DFT results

SiBiTe3 [R-3] / r²SCAN+D3(BJ)-ATM / lowest ω_opt(Γ) (< 0 if imaginary) 30.82 cm-1
tetragonal HfPb2 [P4/nmm] / SevenNet-l3i5 (machine-learned potential) / lowest ω_opt(Γ) (< 0 if imaginary) 23.58 cm-1
SrSi2-type BaSi2, -1% biaxial strain in the (111) plane / LDA / lowest ω_opt(Γ) (< 0 if imaginary) 56.75 cm-1
stannite Cu2CdSnS4 [I-42m], +1.2% uniaxial strain along [001] / GGA-PBEsol / lowest ω_opt(Γ) (< 0 if imaginary) 60.67 cm-1
monoclinic BiSAt [P21/m], +4.5% uniaxial strain along [100], other dimensions held / r²SCAN+D3(BJ) / lowest ω_opt(Γ) (< 0 if imaginary) 36.29 cm-1
Rb2LiInF6 [Fm-3m] / LDA / lowest ω_opt(Γ) (< 0 if imaginary) 94.62 cm-1
Rh2O3(II)-type In2O3, +1.5% uniaxial strain along [010], other dimensions held / GGA-PBEsol / lowest ω_opt(Γ) (< 0 if imaginary) 92.76 cm-1
trigonal SrNiSeO6 [P312] / GGA-PBEsol / lowest ω_opt(Γ) (< 0 if imaginary) 125.4 cm-1